{"compound": "Ti3B4", "space_group": "Immm", "system": "Fe substituting for Ti (12-fold site), 6.67% Fe", "method": "r²SCAN", "density of states within about 0.4 eV of the Fermi level [states/eV per atom]": 0.367, "spin polarisation near the Fermi level [%]": 4.06, "net spin moment of the cell [μB]": 2.602, "largest spin moment on one atom [μB]": 2.799}
{"compound": "tetragonal NbTi2Si2", "space_group": "P4/mbm", "method": "optB88-vdW", "density of states within about 0.4 eV of the Fermi level [states/eV per atom]": 0.538}
{"compound": "tetragonal Ag2Pd9Mo", "space_group": "P4/mmm", "system": "neutral point defect V_{Pd} (site 2 of 4), periodic cell with 24 atoms", "method": "BEEF-vdW", "density of states within about 0.4 eV of the Fermi level [states/eV per atom]": 0.945}
{"compound": "tetragonal Zn4Ni2Y", "space_group": "P4_2/mnm", "method": "GGA-PBEsol", "density of states within about 0.4 eV of the Fermi level [states/eV per atom]": 0.430, "shear modulus (Hill average) [GPa]": 37.72, "Young's modulus (Hill average) [GPa]": 102.4, "elastic constant C11 [GPa]": 147.2, "elastic constant C12 [GPa]": 105.3, "elastic constant C13 [GPa]": 98.38}
{"compound": "cubic Al6CuAg", "space_group": "Fm-3m", "system": "neutral point defect Al_{Cu}, periodic cell with 32 atoms", "method": "WC", "density of states within about 0.4 eV of the Fermi level [states/eV per atom]": 0.401}
{"compound": "tetragonal La8SiGe5", "space_group": "I-4", "system": "neutral point defect La_{i}, periodic cell with 28 atoms", "method": "GGA-PBEsol", "density of states within about 0.4 eV of the Fermi level [states/eV per atom]": 0.653}
{"compound": "cubic Sc4O", "space_group": "Pm-3m", "system": "point defect Hf_{Sc} (12-fold site), site fraction 1/32", "method": "r2SCAN+rVV10", "density of states within about 0.4 eV of the Fermi level [states/eV per atom]": 1.344}
{"compound": "TaW2MoP4", "space_group": "P3m1", "method": "r2SCAN+D3(BJ)-ATM", "density of states within about 0.4 eV of the Fermi level [states/eV per atom]": 0.391}
{"compound": "tetragonal Al4Fe2Sc", "space_group": "I4/mmm", "method": "r²SCAN", "density of states within about 0.4 eV of the Fermi level [states/eV per atom]": 0.511, "spin polarisation near the Fermi level [%]": -14.69, "largest spin moment on one atom [μB]": 2.294}
{"compound": "orthorhombic MnV2Ti", "space_group": "Immm", "system": "neutral point defect Ti_{V}, periodic cell with 36 atoms", "method": "GGA-PBEsol", "density of states within about 0.4 eV of the Fermi level [states/eV per atom]": 1.038}
{"compound": "orthorhombic Ni10PdCo", "space_group": "Imm2", "method": "GGA-PBEsol", "density of states within about 0.4 eV of the Fermi level [states/eV per atom]": 1.513, "spin polarisation near the Fermi level [%]": -68.83, "largest spin moment on one atom [μB]": 1.807}
{"compound": "Nb4ZnC2P", "space_group": "P-6m2", "method": "GGA-PBEsol", "density of states within about 0.4 eV of the Fermi level [states/eV per atom]": 0.328}
{"compound": "SrPd12", "space_group": "Immm", "system": "neutral N interstitial, 26-atom cell", "method": "HSE", "density of states within about 0.4 eV of the Fermi level [states/eV per atom]": 0.841}
{"compound": "orthorhombic Co5RuWNb", "space_group": "Pmm2", "system": "neutral point defect V_{Co} (site 2 of 5), periodic cell with 32 atoms", "method": "WC", "density of states within about 0.4 eV of the Fermi level [states/eV per atom]": 1.004}
{"compound": "hexagonal Al2ScP3", "space_group": "P-6m2", "system": "neutral point defect Al_{Sc}, periodic cell with 24 atoms", "method": "GGA-PBEsol", "density of states within about 0.4 eV of the Fermi level [states/eV per atom]": 0.272}
{"compound": "θ-CuAl2", "space_group": "I4/mcm", "system": "point defect Na_{Al}, 25% Na-doped", "method": "GGA-PBEsol", "density of states within about 0.4 eV of the Fermi level [states/eV per atom]": 0.324}
{"compound": "rhombohedral Ga2ZnCoSc4", "space_group": "R-3m", "system": "point defect Ag_{Zn}, site fraction 1/4", "method": "r²SCAN", "density of states within about 0.4 eV of the Fermi level [states/eV per atom]": 0.466, "spin polarisation near the Fermi level [%]": -3.11, "net spin moment of the cell [μB]": 2.931, "largest spin moment on one atom [μB]": 1.710}
{"compound": "hexagonal Sc5Si3", "space_group": "P6_3/mcm", "system": "neutral point defect V_{Sc} (8-fold site), periodic cell with 32 atoms", "method": "r²SCAN", "density of states within about 0.4 eV of the Fermi level [states/eV per atom]": 0.556}
{"compound": "monoclinic ZrHfAs2S2", "space_group": "C2", "system": "neutral point defect V_{Hf}, periodic cell with 30 atoms", "method": "GGA-PBEsol", "density of states within about 0.4 eV of the Fermi level [states/eV per atom]": 0.288}
{"compound": "monoclinic Ni3ZrGe2Si2", "space_group": "Pm", "system": "neutral point defect Si_{Ge} (6-fold site), periodic cell with 32 atoms", "method": "r2SCAN+SOC", "density of states within about 0.4 eV of the Fermi level [states/eV per atom]": 0.399}
{"compound": "tetragonal AlCuLaSi2", "space_group": "I-4m2", "system": "neutral point defect La_{Al}, periodic cell with 25 atoms", "method": "r2SCAN+SOC", "density of states within about 0.4 eV of the Fermi level [states/eV per atom]": 0.369}
{"compound": "rhombohedral Cr7V6", "space_group": "R-3m", "method": "HSE", "density of states within about 0.4 eV of the Fermi level [states/eV per atom]": 0.613}
{"compound": "monoclinic VTi3C2N2", "space_group": "Cm", "system": "neutral point defect Vac_{N} (next to 5 Ti and 1 V), periodic cell with 32 atoms", "method": "HSE", "density of states within about 0.4 eV of the Fermi level [states/eV per atom]": 0.317}
{"compound": "Ti2Ir2Co2GaAl", "space_group": "P-4m2", "system": "neutral Al-on-Ga antisite, 32-atom cell", "method": "OFR2", "density of states within about 0.4 eV of the Fermi level [states/eV per atom]": 0.340, "spin polarisation near the Fermi level [%]": 88.30, "net spin moment of the cell [μB]": 8, "largest spin moment on one atom [μB]": 1.050}
{"compound": "orthorhombic Sc4SbTe3", "space_group": "Cmmm", "method": "vdW-DF-C09", "density of states within about 0.4 eV of the Fermi level [states/eV per atom]": 0.694}
{"compound": "tetragonal Al2ZnNi2", "space_group": "P4/mbm", "system": "neutral point defect Ni_{Zn}, periodic cell with 30 atoms", "method": "LDA", "density of states within about 0.4 eV of the Fermi level [states/eV per atom]": 0.323}
{"compound": "beta-ZrSi", "system": "point defect Hf_{Zr}, site fraction 1/12", "method": "r²SCAN", "density of states within about 0.4 eV of the Fermi level [states/eV per atom]": 0.317}
{"compound": "tetragonal Ti8N4O", "space_group": "P-4m2", "method": "HSE", "density of states within about 0.4 eV of the Fermi level [states/eV per atom]": 0.422}
{"compound": "monoclinic GaRh5Y6", "space_group": "C2/m", "system": "neutral point defect Ga_{Rh} (site 3 of 3), periodic cell with 24 atoms", "method": "GGA-PBEsol", "density of states within about 0.4 eV of the Fermi level [states/eV per atom]": 0.559}
{"compound": "tetragonal AgNi4La2P3", "space_group": "P-4m2", "system": "neutral point defect Ag_{Ni} (site 3 of 3), periodic cell with 30 atoms", "method": "BEEF-vdW", "density of states within about 0.4 eV of the Fermi level [states/eV per atom]": 0.542}
{"compound": "monoclinic Ag6Ca5Sr", "space_group": "P2/m", "system": "neutral point defect Sr_{Ca} (site 2 of 3), periodic cell with 24 atoms", "method": "OFR2", "density of states within about 0.4 eV of the Fermi level [states/eV per atom]": 0.681}
{"compound": "hexagonal Nb3Ta2CN4", "space_group": "P-6m2", "system": "point defect Se_{N} (next to 3 Nb and 3 Ta), site fraction 1/16", "method": "r²SCAN", "density of states within about 0.4 eV of the Fermi level [states/eV per atom]": 0.270}